Calculated properties

Task: estimate the HISS result for an extra hydrogen atom in an interstitial position near the boundary between SiO2 (amorphous) and MoS2 (monolayer) (at a depth of 0.4 Å inside the single-layer MoS2 measured from interface 2, with 1 O bond(s) in the +1 charge state and 1 S bond(s) in the -1 charge state) (remark: one site in one model; a metastable level in HSE06; the same calculation in HSE06 missed its lab check).
Answer: transition level above valence band of monolayer MoS2 (+1/0) 2.07 eV and transition level above valence band of monolayer MoS2 (0/-1) 2.00 eV

Task: estimate the TASK result for an O vacancy near the a-Al2O3/monolayer-MoS2 interface (at a depth of 5.2 Å in amorphous Al2O3 from interface 1, 3-fold coordinated by Al) (remark: one site in one model; one charge is only metastable; not converged with the cell's size; a lower structure may be missing; the same calculation in HSE06 missed its lab check).
Answer: transition level above valence band of monolayer MoS2 (+2/0) 3.18 eV